[r2SCAN meta-GGA] GaAs (gallium monoarsenide), Co(Ga) defect: d_min(Co–As), q = 0 = 2.35 Å, magnitude of the Co displacement from its lattice site for defect charge 0 = 0.05 Å, d_min(Co–As), q = -1 = 2.37 Å, magnitude of the Co displacement from its lattice site for defect charge -1 = 0.05 Å